Calculated properties

At the r2SCAN meta-GGA level, a zinc interstitial in 4H-silicon carbide (4H crystal, uncharged defect) shows a distance from Zn to each of its 3rd to 4th closest C neighbors of 2.11 Å, a k_stretch(Zn–C) for the 3rd–4th nearest C of 4.0 eV/Å², a 2nd shortest Zn-Si interatomic distance around Zn of 2.26 Å and a Zn–Si stretching force constant for the 2nd nearest Si atom of 9.7 eV/Å².